[HSE06] YCuP [I41md], (110) surface plane, 6.9 Å thick film: WF = 3.34 eV
[MS-PBEl] VAu3 [P63/mmc], (0001) surface plane, 4.6 Å thick film (remark: not the ground state): WF = 4.74 eV
[LDA] VMo2C2 [R-3m], (11-20) surface plane, 10.3 Å thick film: theoretical bandgap = 0.00 eV
[PET-OMat-S (machine-learned potential)] ordered W0.4Mo0.6 [I4/mmm], (110) surface plane, 4.4 Å thick film: γ_surf = 2.81 J/m2
[HSE06] Cd4HgSe2Te3 [R3m], (010) surface plane, 9.0 Å thick film: E_vac − E_CBM = 3.91 eV
[mTASK] TiSe2O6 [R3], Bi substituting for Ti, 1 in 4: theoretical widest DOS gap near the Fermi level EF = 2.676 eV, theoretical energy gap between occupied and unoccupied states = 0.189 eV
[r²SCAN+rVV10] LaPtI [P-3m1]: theoretical min. direct gap = 1.377 eV
[r2SCAN] B2 PdIn: density of states within about 0.4 eV of the Fermi energy = 0.341 states/eV per atom
[HSE12] NbNiCuAl [F-43m], (110) surface plane, 10.6 Å thick film: WF = 4.64 eV
[HSE06] RbSbO2 [C2/c], (001) surface, 7.0 Å film: theoretical min. direct gap = 3.495 eV
[mBEEF] YbNi4Cd [F-43m] (remark: 4f moments left out): density of states within about 0.4 eV of the Fermi energy = 0.855 states/eV per atom, degree of spin polarisation around EF = -38.76 %, maximum spin magnetic moment on a single atom = 0.399 Bohr magnetons
[DD-r²SCANH] SnClBr [Pnma], neutral interstitial Cl, 24 atoms/cell: theoretical energy gap between occupied and unoccupied states = 0.000 eV
[HSE06] Ir2Ni8Zn [C2/m], (001) surface, 10.9 Å film: net magnetic moment μ = 0.75 Bohr magnetons per atom
[HSE06] LaRu2GeN [Cmcm], neutral La vacancy, 30 atoms/cell: density of states within about 0.4 eV of the Fermi energy = 0.421 states/eV per atom
[PBEsol] Y3AuAl3Si2 [P-62m]: softest optical mode frequency at q = 0 (negative if unstable) = 81.86 cm^-1
[rMS-RPBEl] Ti2Ni2Ga [P4/mbm], neutral antisite Ga on the Ti sublattice, 30 atoms/cell: density of states within about 0.4 eV of the Fermi energy = 0.626 states/eV per atom